{"formula": "Na₄CrO₅", "sg": "No. 79", "xc": "r²SCAN", "incompressibility [GPa]": 51}
{"formula": "Ag₇Te₂Br₃", "sg": "No. 36", "xc": "r²SCAN", "incompressibility [GPa]": 35}
{"formula": "Ba₃SbBO₃", "sg": "No. 194", "xc": "r²SCAN", "incompressibility [GPa]": 48}
{"formula": "YBiO₃", "sg": "No. 161", "xc": "r2SCAN+rVV10", "incompressibility [GPa]": 71}